Simulation summary

binary-encounter-Bethe (BEB) theory on Hartree-Fock orbitals with an ωB97M-V threshold run on gaseous VOF2, name: difluorooxovanadium (remark: not checked against measurements; its ionization threshold is unsure; Hartree-Fock's electronic state may differ from DFT's) finished: total electron ionization cross section at 100 eV = 5.81 Å², total electron ionization cross section at 200 eV = 5.46 Å², total electron ionization cross section at 500 eV = 3.68 Å², total electron ionization cross section at 1000 eV = 2.36 Å²
ωB97M-V//ωB97X-D3(BJ) run on gas-phase dissociative ionization e⁻ + GaMe(vinyl) → GaMe⁺ + C2H3 + 2 e⁻ (remark: not checked against measurements) finished: thermodynamic threshold (T = 0 K) = 9.53 eV
DFT-r2SCAN run on amorphous In-Ga-Zn oxide (In:Ga:Zn = 1:3:2), In atom (bonded to 5 O; to 6 O without the defect; 3.96 Å from the defect) at an O vacancy (charge +2; the missing O was bonded to 1 In and 3 Ga; nearest metals Ga at 2.2 Å, In at 2.3 Å, Ga at 2.5 Å, Ga at 2.6 Å and Ga at 3.0 Å) (remark: such values missed their lab check, which had only other elements; a learned potential made the glass) finished: C_Q (e²qQ/h) of ¹¹⁵In = 153 MHz, quadrupolar asymmetry parameter η_Q = 0.82
transition-state theory on optB88-vdW//r2SCAN+rVV10 run on clean (100)-oriented TiN surface, reaction [C2H5O]* + Hf(NMe2)4 → NMe2* + [C2H5O]Hf(NMe2)3 (Hf(NMe2)4 = tetrakis(dimethylamido)hafnium) at a full inhibitor layer of ethanol (bound by EtOH → C2H5O* + ½ H2; 6.7 per nm²), less one molecule per cell,, 1.78 nm² supercell, gas pressure 10 Pa (remark: not checked against measurements; with estimated vibrations) finished: Arrhenius E_a of the reaction from the adsorbed state at 250 °C = 2.61 eV, log10(k/s⁻¹) from the adsorbed state at 250 °C = -17.4, log10 γ (γ = reaction probability per collision) at 250 °C = -28.8
HSE06 on r2SCAN geometries run on amorphous indium zinc oxide with an atomic In:Zn ratio of 1:3, O atom (bonded to 2 In and 1 Zn at 1.93 to 2.14 Å), defect-free, melt-quenched sample 2 (remark: such values missed their lab check; a learned potential made the glass) finished: ¹⁷O quadrupole coupling constant (C_Q) = 4.94 MHz
PBEsol ΔSCF on r2SCAN+rVV10 geometries run on bare (111)-oriented aluminum surface, O atom (in Cl2MoO; bonded to Mo, and to Al of the surface) of the adsorbed product of the step MoO2Cl2 → MoOCl2* + O*, adsorbed at a surface density of 0.91 × 10¹⁴ per cm² (remark: its lab check passed, but had no case like this; the product may have lower forms) finished: O 1s BE (vs. E_F, one-point calibration to experiment) = 530.51 eV
r2SCAN+rVV10 run on amorphous HfO2 with 6.7 F per nm², etch step *HfF5 + HCl(g) → *HfF5-Cl + H (on 1 O) (HCl splitting its H-Cl bond), at a site where one Hf atom starts bonded to F at 1.89, F at 2.06, F at 2.09, F at 2.15, F at 2.16, O at 1.96 Å, 1.19 nm² cell (remark: not checked against measurements; one patch of a glass that a learned potential made; one site of one small amorphous model; the surface is metastable, as it has a lower form) finished: adsorption energy E_ads prior to reaction, with negative values for exothermic adsorption = -0.40 eV, reaction energy referenced to the separated reactants = -0.34 eV
LC-ωPBE-D3(BJ)/SMD//B3LYP-D4 run on wet-etch reaction in which aqueous HF2⁻ breaks the Si-Si bond of silicon modeled as a SiH(SiH3)(OH)-SiH3 cluster, 3 additional explicit waters, etchant concentration 1 mol/L, associative mechanism, alternative to the lowest-energy path located (remark: this method missed its lab check) finished: ΔG‡(25 °C, largest rise from reactants or any earlier minimum) = 92.6 kJ mol⁻¹
RPBE ΔSCF on r2SCAN+rVV10 geometries run on (111) surface of iridium with 25% of its fcc hollows occupied by oxygen in a 2×2 superstructure, C atom (bonded to 3 H and Si; one of 3 alike) of intact adsorbed SiMe3(OMe), adsorbed at a surface density of 0.98 × 10¹⁴ per cm² (remark: not checked against measurements; a bond of the surface opens; the hole is probably overscreened in this small cell) finished: core-level C 1s binding-energy shift (relative to C bonded to 3 H and Si in gaseous SiMe3(OMe), after adding the adsorbate-free surface's work function) = 0.19 eV
one-shot HSE06 on r2SCAN+rVV10 orbitals and geometries run on a free-standing (101) film of 8 cation layers cut from polar orthorhombic (Pca21) ZrO2, polar axis c, with 1 × (O replaced by NH) on each face per 37 Å² cell (remark: not checked against measurements; it may have no barrier to the lower form; sensitive to the arrangement of H; only metastable; the k-mesh can miss a band edge) finished: electron affinity from the bulk CBM at the positive polar surface = 0.58 eV, E_vac − E_CBM(bulk) at the negative polar face = 2.85 eV
rev-vdW-DF2 run on HCOOH* + Cl* → HCOO* + HCl* on Rh(111) finished: O–H distance in the transition state, breaking bond = 2.61 Å, length of the forming H-Cl bond in the transition state = 1.31 Å, modulus of the imaginary harmonic frequency of the transition structure on a rigid slab = 54 cm⁻¹, total net Bader charge of the adsorbed species in the TS geometry = -0.52 e, zero-point energy correction to the forward activation energy = -0.10 eV
DFT-r2SCAN run on wurtzite ZnO (space group P63mc), Mo on Zn's site, charge +4 finished: mean Bader charge per atom for 4 O atoms lying 1.8 Å from the defect center = -1.08 e, Bader charge of one O atom 2.3 Å from the defect center = -1.27 e, mean Bader charge per atom for 3 Zn atoms lying 3.3 Å from the defect center = 1.27 e, mean Bader charge per atom for 6 Zn atoms lying 3.4 Å from the defect center = 1.28 e, Bader charge of one Zn atom 3.5 Å from the defect center = 1.28 e, Bader charge of one Zn atom 5.5 Å from the defect center = 1.23 e
HSE06-D3(BJ)//r2SCAN+rVV10 run on silicon (100) surface, 2×1 dimer reconstruction, with one chlorine atom on each dimer atom, reaction HfCl4 → HfCl3* + Cl* (opening one of the surface's Si-Si bonds), lateral cell area: 1.18 nm² (remark: not checked against measurements) finished: energy of the adsorbed products relative to the separated reactants = 1.67 eV
HSE06 on r2SCAN geometries run on amorphous In-Ga-Zn oxide (In:Ga:Zn = 1:2:1), Ga atom (bonded to 4 O at 1.85 to 1.87 Å), defect-free, quenched sample 3 (remark: such values missed their lab check; a learned potential made the glass; the sign means little, as η is near 1) finished: ⁷¹Ga quadrupolar coupling constant C_Q = 12.6 MHz
PBE0-D3(BJ)//ωB97X-D3(BJ) run on TaCl4(CO) + Cl⁻ channel of DEA to gaseous TaCl5(CO) (remark: not checked against measurements) finished: thermodynamic threshold (T = 0 K) = -0.11 eV
scalar-relativistic LDA run on fluorine–krypton neutral-atom pair in isolation, most stable electronic state found, E = 0 for the dissociated atoms (remark: not checked against measurements) finished: potential energy of interaction with the atoms 0.15 Å apart = 10725.8 eV, potential energy of interaction with the atoms 0.2 Å apart = 6237.6 eV, potential energy of interaction with the atoms 0.25 Å apart = 3988.2 eV, potential energy of interaction with the atoms 0.3 Å apart = 2626.4 eV, potential energy of interaction with the atoms 0.35 Å apart = 1786.2 eV, potential energy of interaction with the atoms 0.4 Å apart = 1253.7 eV
transition-state theory on rev-vdW-DF2//r2SCAN+rVV10 run on Cu2O(100) surface bearing 5.6 bridging OH groups per nm², representing the native oxide of copper, H2O adsorbed on a full inhibitor layer of (dimethylamino)trimethylsilane (bound by SiMe3(NMe2) + H* → SiC3H9* + C2H7N; 2.8 per nm²), 1.43 nm² supercell, gas pressure 10 Pa (remark: r2SCAN+rVV10 missed its lab check on layers' densities and losses) finished: log10 of the equilibrium fractional coverage of the molecular (non-dissociated) precursor state at 250 °C, ignoring its reactions = -11.7
r2SCAN on r2SCAN+rVV10 geometries run on freestanding (001)-oriented Hf0.5Zr0.5O2 thin film 6 cation layers thick, cut from the ferroelectric orthorhombic Pca2_1 phase, polar axis c, Hf and Zr in alternate planes, 1×2 cell, with 2 × (OH⁻ added on the positive face and H⁺ added on the negative face), doped with 1 La for Hf and 1 interstitial H per 53 Å² cell, dopants in the outermost cation layer at the polarization's negative face (remark: the same calculation in r2SCAN+rVV10 missed its lab check; includes a lasting rearrangement of the host with the dopants in the middle) finished: La segregation energy with respect to the middle of the slab (negative values favour segregation) = -2.203 eV per La
r2SCAN+rVV10 on rescaled rev-vdW-DF2 geometries run on As in place of one Mo atom 0.7 Å below the stepped Mo(321) surface (remark: the same calculation in rev-vdW-DF2 missed its lab check on pure metals) finished: energy change on replacing one molybdenum atom with arsenic drawn from gaseous AsH3 less 3/2 H2, the removed atom going to solid molybdenum = -2.35 eV, solute segregation energy (zero at the corresponding site 4.0 Å deep, negative where this site is more stable) = -2.20 eV
PBE0-D3(BJ)/SMD//B3LYP-D4 run on Si(OH)2F-OSiH3 + NH2OH(aq) (Si–O cleavage, attack via the etchant's O, SiO2 cluster model), 3 additional explicit water molecules, 1 M etchant, associative mechanism (remark: this method missed its lab check) finished: G_rel of the product complex (25 °C, reference: infinitely separated reactants) = 22.8 kJ mol⁻¹
DFT-HSE06 run on indium gallium zinc oxide (space group No. 10), vanadium-on-Ga substitution, Ga and Zn ordered in rows, charge +1, spin 1/2, about Cs symmetry, nucleus: In with 6 O at 2.14 to 2.22 Å, 3.63 Å from the atom with the most spin, mean of 2 alike (remark: the isotropic part lacks core polarization) finished: principal ¹¹⁵In hyperfine coupling constant of smallest magnitude = 38.3 MHz, indium-115 hyperfine tensor eigenvalue with the second-largest absolute value = 38.4 MHz, principal ¹¹⁵In hyperfine coupling constant of largest magnitude = 44.8 MHz
HSE06 on r2SCAN geometries run on cadmium(II) telluride (space group No. 216), Lomer dislocation, slip vector 1/2⟨110⟩ on (001), dislocation line ∥ ⟨110⟩, minimum-energy core of those found, 23 Å between the two cores of the dipole (remark: not checked against measurements; the cell has little or no gap, so it may not be converged; the crystal between the cell's cores is strongly sheared) finished: dislocation line energy (core + elastic), average of the Cd and Te cores = 0.698 eV/Å
r2SCAN ΔSCF on r2SCAN+rVV10 geometries run on a-SiO2 (4.1 OH/nm²), F atom (in a molecule with no bond to the surface; bonded to C; F-C 1.31 Å; one of 4 alike) of intact adsorbed hexafluorobutadiene, adsorbed at a surface density of 0.69 × 10¹⁴ per cm² (remark: its lab check passed, but had no case like this; one small patch, and a learned potential made the glass; the surface is metastable, as it has a lower form) finished: F 1s binding energy (referenced to the vacuum level of the adsorbate-free surface, calibrated to one measured line) = 693.99 eV
DFT-r2SCAN run on amorphous multicomponent oxide with In, Ga and Zn cations in a mole ratio of 1:4:1, O atom (bonded to 2 Ga and 1 Zn at 1.83 to 1.92 Å), defect-free, melt-quenched sample 1 (remark: such values missed their lab check; a learned potential made the glass) finished: ¹⁷O quadrupole coupling constant (C_Q) = 4.84 MHz, quadrupolar asymmetry parameter η_Q = 0.63
a collision-limit estimate on PBE0-D3(BJ) run on gas-phase reaction SiCl2(C2H4) → SiCl2 + C2H4 (remark: not checked against measurements) finished: log10 of an upper bound on the high-pressure rate constant in s⁻¹ at 200 °C = 5.7, log10 of an upper bound on the high-pressure rate constant in s⁻¹ at 300 °C = 7.9, log10 of an upper bound on the high-pressure rate constant in s⁻¹ at 400 °C = 9.4
DFT-r2SCAN run on carborundum (space group No. 216), under uniaxial tension along [100], all other stress components relaxed finished: minimum phonon frequency over q-points commensurate with a small supercell at a tensile strain of 30% (excluding acoustic modes at Γ, imaginary given as negative) = 5.38 THz
rev-vdW-DF2 run on Sn substituting for one Al atom at a depth of 4.7 Å in Al-terminated θ-CuAl2(001) (remark: this method missed its lab check on pure metals) finished: substitutional energy of Sn at the Al site (reference states: crystalline α-Sn and Al) = 0.71 eV
transition-state theory on r2SCAN-D4//PBE0-D3(BJ) with Lindemann falloff run on gas-phase reaction Al(dmap)I2 → Al(CH3N(CH2)CH3)I2 + CH3CHO, dmap: 1-dimethylamino-2-propoxide (remark: the same calculation in ωB97M-V missed its lab check on main-group rates; the saddle lies below the separated products) finished: log10 of the pressure-dependent rate constant in s⁻¹ at 300 °C and 100 Pa of N2 = -8.3
r2SCAN ΔSCF on r2SCAN+rVV10 geometries run on bare (0001)-oriented cobalt surface, surface Co atom (bonded to 9 Co, and to Cl and Hf of the adsorbate; 0.1 Å above the adsorbate-free surface's top heavy atom) beside the adsorbed product of the step HfCl4 → HfCl3* + Cl*, adsorbed at a surface density of 1.19 × 10¹⁴ per cm² (remark: its lab check passed, but had no case like this; the product may have lower forms; about the mean of a spin-split line) finished: binding energy offset of the cobalt 2p3/2 photoemission peak from the substrate's own peak = -0.10 eV, Co 2p3/2 BE shift from the substrate line (initial-state part only) = -0.14 eV, Co 2p3/2 core-level shift from the substrate line (final-state part only) = 0.04 eV
CCSD(T)//ωB97X-D3(BJ) run on gas-phase dissociation SiH2(SMe) → SiH(SMe) + H (remark: not checked against measurements) finished: BDE at 0 K = 2.21 eV
a collision-limit estimate on PBE0-D3(BJ) run on gas-phase reaction ZrCl(NH2)3 → Zr(NH2)3 + Cl (remark: not checked against measurements) finished: log10 of an upper bound on the high-pressure rate constant in s⁻¹ at 200 °C = -38.8, log10 of an upper bound on the high-pressure rate constant in s⁻¹ at 300 °C = -29.2, log10 of an upper bound on the high-pressure rate constant in s⁻¹ at 400 °C = -22.4
PBE0-D3(BJ)//ωB97X-D3(BJ) run on gaseous i-C3F7OCH3, name: heptafluoroisopropyl methyl ether finished: vertical ionization energy = 11.55 eV, adiabatic ionization potential = 10.58 eV